Calculated properties

When the (001) surface of monoclinic Au5Zn2 in C2/c (11.0 Å film) is calculated with DFT (PBEsol), the specific surface energy is 1.07 J/m2.
When the (001) surface of monoclinic CuSnSbSe3 in P21/m (8.7 Å film) is calculated with DFT (r2SCAN) (remark: doubtful: it includes the strain energy of another functional's geometry), the specific surface energy is 0.10 J/m2.
When the (100) surface of orthorhombic HfZrBi in Pnma (11.2 Å film) is calculated with BLYP (remark: doubtful: it includes the strain energy of another functional's geometry), the specific surface energy is 1.27 J/m2.